Relaxed structures from a DFT study of interstitial O at the Σ3 (112)[1-10] symmetric tilt grain boundary in L12 Al3Sc

They can include metastable forms and reference structures, such as a clean host or a free molecule. Learned potentials proposed many of the starting structures, and made any amorphous part.

A bicrystal and its third vector (Al180OSc60), relaxed in r2SCAN:
241
Lattice="11.5587 7.0782 0.0042 -11.5587 7.0782 -0.0067 0.0121 -0.0047 25.6482" pbc="T T T"
Sc -0.001 2.248 0.125
Sc 0.001 9.326 0.121
Al -7.167 4.614 0.351
Al -4.396 4.614 0.353
Al 4.396 4.616 0.356
Al 7.169 4.614 0.355
Al -1.482 4.703 0.413
Al 1.482 4.701 0.416
Al -1.48 11.779 0.41
Al 1.482 11.778 0.416
Sc -2.955 2.213 0.852
Sc 2.958 2.214 0.851
Al -5.778 9.198 0.858
Al 5.78 9.199 0.867
Sc -2.954 9.292 0.854
Sc 2.956 9.291 0.858
Al -10.169 7.024 1.821
Al -1.389 7.025 1.823
Al 1.39 7.025 1.824
Al 10.171 7.024 1.826
Al -7.184 6.946 1.857
Al -4.376 6.946 1.859
Al 4.378 6.947 1.86
Al 7.185 6.946 1.861
Al -2.901 4.574 2.738
Al 2.901 4.573 2.739
Al -2.897 11.651 2.739
Al 2.899 11.651 2.746
Sc -5.781 4.565 2.771
Sc -0.001 4.615 2.775
Sc 5.783 4.564 2.774
Sc 0 11.693 2.78
Al -1.425 2.221 3.403
Al 1.425 2.221 3.406
Al -1.424 9.3 3.406
Al 1.426 9.301 3.412
Al -7.222 9.281 3.461
Al -4.334 9.282 3.465
Al 4.336 9.282 3.471
Al 7.223 9.282 3.469
Al 0 6.985 4.349
Sc -8.676 6.967 4.351
Al -5.782 6.965 4.351
Sc -2.887 6.968 4.351
Sc 2.886 6.967 4.351
Al 5.782 6.967 4.352
Sc 8.677 6.968 4.355
Al 0 14.06 4.352
Al -7.227 4.612 5.226
Al -4.338 4.611 5.22
Al -1.449 4.618 5.205
Al 1.445 4.618 5.206
Al 4.338 4.611 5.215
Al 7.227 4.612 5.229
Al -1.445 11.699 5.218
Al 1.446 11.699 5.225
Al -2.883 2.25 5.983
Al 2.882 2.248 5.982
Sc -0.001 2.254 5.97
Sc -5.782 9.319 5.995
Al -2.884 9.332 5.982
Sc 0.002 9.336 5.981
Al 2.886 9.33 5.989
Sc 5.782 9.319 6.001
Al 4.337 6.96 6.848
Al -10.117 6.964 6.867
Al -7.234 6.955 6.86
Al -4.335 6.957 6.854
Al -1.446 6.968 6.854
Al 1.444 6.969 6.853
Al 7.233 6.955 6.862
Al 10.12 6.965 6.871
Sc -2.904 4.607 7.732
Al -0.004 4.612 7.71
Sc 2.901 4.607 7.71
Al 5.783 4.597 7.747
Al -5.783 4.594 7.75
Sc -2.891 11.685 7.76
Al 0 11.693 7.753
Sc 2.891 11.683 7.771
Al -1.436 2.243 8.473
Al 1.435 2.244 8.475
Al -7.233 9.303 8.472
Al -4.335 9.301 8.471
Al -1.436 9.321 8.477
Al 1.438 9.314 8.488
Al 4.335 9.296 8.478
Al 7.229 9.299 8.479
Sc -5.784 6.953 9.34
Sc 5.782 6.951 9.343
Al 2.915 6.94 9.354
Al -8.657 6.962 9.391
Al -2.914 6.958 9.367
Sc -0.014 6.967 9.38
Al 8.658 6.957 9.39
Sc 0.002 14.049 9.41
Al 1.457 4.653 10.205
Al -1.507 4.67 10.276
Al -4.36 4.656 10.449
Al 4.336 4.674 10.433
Al -1.496 11.77 10.374
Al 1.499 11.763 10.383
Al -7.197 4.662 10.486
Al 7.192 4.66 10.472
Sc -2.876 2.278 10.862
Sc 2.875 2.3 10.871
Al -5.787 9.337 10.903
Sc 2.901 9.341 10.871
Al 5.79 9.324 10.915
Sc -2.892 9.353 10.855
Al -0.001 2.314 10.951
Al -0.005 9.408 10.956
Al 1.526 7.095 11.761
Al -9.995 7.036 11.92
Al -7.209 6.985 11.926
Al -4.36 6.966 11.922
Al -1.607 7.012 11.89
Al 4.386 6.974 11.927
Al 7.222 6.974 11.931
Al 10.004 7.026 11.927
Sc -0.001 4.748 12.77
Sc 0.009 11.913 12.931
Al -1.483 2.355 13.244
Al 1.5 2.376 13.249
Al -1.458 9.436 13.221
Al -7.15 9.523 13.182
Al -4.38 9.52 13.18
Al 1.498 9.494 13.241
Al 4.401 9.524 13.199
Al 7.185 9.531 13.187
O 1.409 6.175 13.326
Al -5.755 4.948 13.698
Sc -2.925 4.857 13.71
Al 5.811 4.937 13.718
Sc -2.933 11.926 13.683
Sc 2.978 11.944 13.694
Sc 2.981 4.826 13.774
Al -10.149 7.131 14.652
Al -1.42 7.145 14.664
Al 10.195 7.121 14.656
Al -7.162 7.202 14.688
Al -4.357 7.198 14.696
Al 4.433 7.201 14.721
Al 7.218 7.201 14.696
Al 1.453 7.228 14.808
Al -2.869 2.505 15.586
Sc 0.027 2.479 15.607
Al 2.922 2.478 15.595
Sc 0.013 9.529 15.606
Sc -5.761 9.583 15.61
Al -2.881 9.569 15.573
Al 2.935 9.579 15.581
Sc 5.811 9.59 15.615
Al -1.403 11.926 16.238
Al 1.449 11.924 16.242
Al -7.199 4.868 16.309
Al -4.309 4.869 16.315
Al -1.385 4.861 16.271
Al 4.383 4.856 16.347
Al 7.254 4.862 16.316
Al 1.487 4.809 16.396
Al 0.024 0.093 17.186
Sc -8.651 7.175 17.192
Al -5.755 7.187 17.194
Sc -2.862 7.18 17.2
Al 0.015 7.153 17.213
Sc 2.922 7.168 17.218
Al 5.815 7.185 17.203
Sc 8.702 7.182 17.198
Al -1.419 2.45 18.06
Al 1.468 2.444 18.076
Al -7.199 9.535 18.071
Al -4.309 9.536 18.065
Al -1.422 9.522 18.058
Al 1.467 9.516 18.058
Al 4.36 9.537 18.069
Al 7.254 9.539 18.072
Sc -5.757 4.831 18.84
Al -2.862 4.818 18.834
Al -2.854 11.895 18.822
Sc 0.027 11.886 18.812
Al 2.909 11.893 18.826
Sc 0.013 4.809 18.864
Al 2.91 4.808 18.858
Sc 5.814 4.831 18.856
Al -10.093 7.178 19.706
Al -7.208 7.193 19.7
Al -4.306 7.196 19.702
Al -1.423 7.187 19.719
Al 1.463 7.182 19.723
Al 4.357 7.192 19.712
Al 7.262 7.195 19.705
Al 10.145 7.181 19.711
Al 0.025 2.448 20.599
Sc -2.867 2.463 20.604
Sc 2.919 2.458 20.616
Sc -2.869 9.542 20.604
Al 0.023 9.53 20.591
Sc 2.916 9.537 20.605
Al -5.753 9.554 20.591
Al 5.804 9.557 20.599
Al -7.205 4.849 21.31
Al -1.412 4.823 21.332
Al 1.46 4.821 21.334
Al 4.36 4.845 21.326
Al 7.257 4.849 21.318
Al -4.307 4.851 21.314
Al -1.407 11.904 21.313
Al 1.458 11.901 21.319
Al -8.631 7.19 22.223
Sc -5.756 7.199 22.179
Al -2.879 7.194 22.226
Al 2.928 7.192 22.231
Sc 5.807 7.198 22.182
Al 8.683 7.193 22.227
Sc 0.026 0.087 22.251
Sc 0.024 7.166 22.253
Al -1.47 2.375 23.214
Al 1.519 2.373 23.221
Al -1.47 9.453 23.211
Al 1.518 9.452 23.215
Al -7.173 9.485 23.327
Al -4.332 9.486 23.322
Al 4.382 9.484 23.326
Al 7.224 9.486 23.327
Al -5.756 4.823 23.732
Sc -2.862 4.793 23.695
Sc 2.91 4.793 23.699
Al 5.807 4.826 23.737
Sc -2.857 11.873 23.688
Sc 2.908 11.869 23.693
Al 0.023 4.725 23.797
Al 0.025 11.801 23.791
Al -9.976 7.114 24.749
Al -1.536 7.118 24.751
Al 1.584 7.116 24.756
Al 10.025 7.116 24.756
Al -7.187 7.16 24.75
Al -4.326 7.162 24.751
Al 4.374 7.161 24.756
Al 7.235 7.162 24.755

A bicrystal and its third vector (Al90OSc30), relaxed in r2SCAN:
121
Lattice="11.5587 0 0.0109 0 7.0782 -0.0032 0.0241 -0.0114 25.728" pbc="T T T"
Sc 0 2.248 0.133
Al 4.393 4.619 0.358
Al 7.166 4.617 0.359
Al 1.482 4.7 0.418
Al 10.076 4.702 0.42
Al 5.78 2.128 0.873
Sc 2.959 2.216 0.854
Sc 8.603 2.215 0.86
Al 1.391 7.025 1.828
Al 10.17 7.026 1.83
Al 7.185 6.949 1.866
Al 4.376 6.95 1.863
Al 2.901 4.578 2.744
Al 8.66 4.578 2.748
Sc 5.781 4.569 2.779
Sc 11.558 4.615 2.792
Al 1.426 2.223 3.41
Al 10.135 2.222 3.413
Al 4.337 2.206 3.473
Al 7.224 2.206 3.476
Sc 2.885 6.97 4.36
Al 5.779 6.971 4.361
Sc 8.673 6.971 4.364
Al 11.558 6.984 4.368
Al 1.446 4.619 5.217
Al 4.336 4.615 5.225
Al 7.222 4.615 5.233
Al 10.11 4.619 5.22
Al 2.886 2.248 5.995
Sc 5.78 2.246 6.011
Al 8.674 2.253 6
Sc 11.56 2.255 5.995
Al 1.443 6.968 6.867
Al 4.335 6.964 6.864
Al 7.226 6.962 6.872
Al 10.115 6.969 6.872
Sc 2.899 4.607 7.729
Al 11.556 4.613 7.742
Al 5.779 4.602 7.761
Sc 8.657 4.61 7.752
Al 1.439 2.239 8.5
Al 4.333 2.226 8.501
Al 7.223 2.228 8.502
Al 10.12 2.246 8.499
Al 2.915 6.948 9.38
Sc 5.777 6.956 9.363
Al 8.646 6.963 9.393
Sc 11.549 6.961 9.413
Al 1.461 4.645 10.235
Al 10.05 4.669 10.307
Al 4.334 4.676 10.456
Al 7.19 4.656 10.455
Sc 2.891 2.286 10.909
Sc 8.674 2.279 10.896
Al 5.782 2.26 10.952
Al 11.551 2.303 10.99
Al 1.534 0.018 11.799
Al 9.956 7.008 11.932
Al 4.388 6.975 11.963
Al 7.209 6.955 11.966
Sc 11.567 4.758 12.81
Al 4.414 2.425 13.249
Al 7.198 2.428 13.236
Al 10.1 2.339 13.278
Al 1.515 2.412 13.292
O 1.427 6.177 13.366
Sc 2.999 4.828 13.832
Sc 8.656 4.838 13.765
Al 5.834 4.924 13.777
Al 10.161 0.055 14.721
Al 4.452 0.114 14.774
Al 7.235 0.11 14.755
Al 1.47 0.142 14.859
Al 8.706 2.483 15.643
Sc 0.039 2.463 15.658
Al 2.959 2.469 15.652
Sc 5.828 2.501 15.677
Al 10.196 4.852 16.332
Al 1.508 4.797 16.448
Al 4.406 4.848 16.411
Al 7.28 4.855 16.385
Al 0.038 0.07 17.273
Sc 2.942 0.074 17.284
Al 5.837 0.099 17.272
Sc 8.723 0.091 17.276
Al 1.488 2.424 18.137
Al 4.385 2.446 18.143
Al 7.277 2.448 18.14
Al 10.161 2.434 18.133
Sc 0.039 4.795 18.928
Al 2.935 4.797 18.924
Sc 5.835 4.82 18.926
Al 8.723 4.808 18.908
Al 1.487 0.088 19.795
Al 4.379 0.101 19.785
Al 7.28 0.107 19.782
Al 10.16 0.098 19.796
Al 0.046 2.436 20.672
Sc 2.94 2.445 20.686
Al 5.829 2.465 20.673
Sc 8.714 2.454 20.686
Al 1.483 4.807 21.409
Al 4.383 4.832 21.401
Al 7.278 4.838 21.397
Al 10.172 4.812 21.411
Sc 0.048 0.075 22.329
Al 2.952 0.1 22.308
Sc 5.828 0.11 22.261
Al 8.704 0.106 22.308
Al 1.541 2.362 23.3
Al 10.112 2.365 23.302
Al 4.408 2.395 23.407
Al 7.249 2.398 23.404
Sc 2.933 4.78 23.777
Al 5.829 4.814 23.817
Sc 8.722 4.784 23.779
Al 0.047 4.715 23.877
Al 1.608 0.025 24.838
Al 10.046 0.028 24.84
Al 4.396 0.072 24.837
Al 7.257 0.074 24.837
